{"formula": "amorphous ternary oxide containing indium and zinc in a mole ratio of 1 to 3", "case": "hydroxyl's O at interstitial H (charge -1; with two electrons trapped on metals)", "xc": "LAK on r²SCAN geometries", "remark": "such values missed their lab check; a learned potential made the glass; most sites may ionize in a larger cell; most sites include a lasting rearrangement of the glass; most sites are probably less stable than at charge +1", "mean magnitude of the ¹⁷O quadrupolar coupling constant C_Q over 29 sites [MHz]": 5.36, "lowest absolute value of C_Q(¹⁷O) across 29 sites [MHz]": 2.06, "¹⁷O C_Q magnitude (max of 29 sites) [MHz]": 7.55, "standard deviation (1σ) of the magnitude of the ¹⁷O quadrupolar coupling constant C_Q over 29 sites [MHz]": 1.31, "¹⁷O NMR quadrupolar coupling magnitude abs(C_Q), averaged over the 3 sites with 2 O–In and 1 O–Zn bonds each [MHz]": 4.87, "¹⁷O NMR quadrupolar coupling magnitude abs(C_Q), averaged over the 14 sites with 1 O–In and 2 O–Zn bonds each [MHz]": 5.18}
{"formula": "amorphous In-Ga oxide (In:Ga = 2:1)", "case": "O atom (of those within 4 Å) whose 1s level changes most at an O vacancy holding one H (charge -1; with two electrons trapped on metals)", "xc": "r2SCAN", "remark": "such values missed their lab check; a learned potential made the glass; most sites may ionize in a larger cell; some sites aren't minima in HSE06; some sites include a lasting rearrangement of the glass; most sites are probably less stable than at charge +1", "¹⁷O NMR quadrupolar coupling magnitude abs(C_Q), averaged over the 5 sites with 3 O–In and 1 O–Ga bonds each [MHz]": 2.62, "¹⁷O NMR quadrupolar coupling magnitude abs(C_Q), averaged over the 5 sites with 1 O–In and 2 O–Ga bonds each [MHz]": 5.13}